| Crystal | Symmetry | Functional | Remark | Result |
|---|---|---|---|---|
| LiLuGe₂O₆ | R3 | r²SCAN | - | energy of formation -2.43 eV/atom |
| TlMnF₃ | Pm3̄m | HSE | - | energy of formation -2.48 eV/atom |
| CaAl₂C₂ | P3̄m1 | HSE | - | calculated band gap 1.59 eV |
| TlAuUNTe | P4/nmm | r²SCAN | the magnetic order is undecided | net moment 0.00 μB/atom |